Simulation summary

YCo₃O₆ (C2/m, #12), O interstitial | DD-RSH-CAM (remark: further charges may be stable) | charge-state transition level (1−/0) referenced to the VBM: 2.87 eV | charge-state transition level (1−/0) under the CBM: 3.67 eV | charge-state transition level (2−/1−) referenced to the VBM: 4.60 eV | charge-state transition level (2−/1−) under the CBM: 1.94 eV